First-principles data

At the HSE12+SOC level, HfAuCu (space group P4/nmm) shows a calculated band gap Eg of 0.00 eV.

According to r2SCAN+SOC, TiIr₇ (space group Fm3̄m) has an average volume per atom of 14.2 Å3/atom.

At the rev-vdW-DF2 level, Pb2GeSi7 (space group Imm2) (on the lattice of Sn2GeSi7) shows an average DOS within approximately ±0.2 eV of the Fermi level of 0.063 states/eV per atom.

At the r2SCAN+D3(BJ) level, NaGaSTe (space group P3̄m1) (on the lattice of InGaSTe) (remark: without LO-TO splitting) shows a highest phonon wavenumber at q = 0 (without LO–TO splitting) of 259 1/cm.

According to r2SCAN+SOC, NbVPt₃Zn (space group I4/mmm) has an average DOS within approximately ±0.4 eV of the Fermi level of 0.553 states/eV per atom and an energy relative to the composition-weighted average of V₂Pt₃Zn and Nb₂Pt₃Zn in their P4/mmm forms of 5.846 meV/atom.

At the r2SCAN+D3(BJ) level, TiSSe (space group Pmn2₁) shows an average volume per atom of 20.8 Å3/atom.

According to r2SCAN, AuGa₅ (space group P6̄2m) has an average DOS within approximately ±0.2 eV of the Fermi level of 0.333 states/eV per atom.

At the PBEsol level, TaRu₂Pt (space group C2/m) shows an average volume per atom of 14.5 Å3/atom.

At the r2SCAN level, Na₂CuAsS₄ (space group I4̄2m) shows a cell parameter a of 5.319 Å, a c lattice constant of 12.84 Å, a density ρ of 2.858 g/cm³ and an average nearest-neighbor distance of 2.344 Å.

At the HLE16 level, TiSnPtS6 (space group R3) (+2.4% biaxial strain in the (0001) plane, other dimensions held) shows a calculated direct gap Eg,dir of 0.818 eV.

At the rVV10 level, ordered ZrS₁.₂₅Se₀.₇₅ (space group Cm) shows a ΔHf of -1.38 eV atom⁻¹.

According to HSEsol, Nb₂Ru (space group I4/mmm) has an elastic stiffness constant C13 of 164.4 GPa, an elastic stiffness constant C33 of 388.7 GPa, an elastic stiffness constant C44 of 77.45 GPa, an isotropic Poisson ratio (VRH) of 0.366, a polycrystalline longitudinal sound velocity of 5.946 km s⁻¹ and a transverse sound velocity vt of the polycrystalline aggregate of 2.735 km s⁻¹.

At the rVV10 level, AgAl (space group I41/amd) (on the lattice of AgIn) shows an average DOS within approximately ±0.2 eV of the Fermi level of 0.386 states/eV per atom.

According to HSE06+D3, BSe (space group Fmm2) has a calculated band gap Eg of 2.86 eV.

According to mBEEF, MoHgInF₆ (space group P312) (on the lattice of MoZnInF6) has a largest on-site spin moment of 2.602 μ_B.

At the HSE06 level, K₆Au₂IBr₃ (space group C2) shows a ΔHf of -1.30 eV atom⁻¹.